Calculated properties

HSE06@PBE predicts that orthorhombic Ga2B3P5 (Imm2) (ε_[001] = -2.4%, uniaxial) has a theoretical VBM–CBM gap of 1.20 eV.

PET-OMAD-S (machine-learned potential) predicts that Li2HOCl (Pnma) has an average volume per atom of 14.5 Å³ per atom.

PBE+U predicts that trigonal Na5V2O6 (P-31m) has a formation energy of -1.80 eV per atom.

GGA-PBE predicts that rhombohedral V3MoO6 (R3) (remark: doubtful) has a net magnetic moment μ of 0.30 μ_B/atom.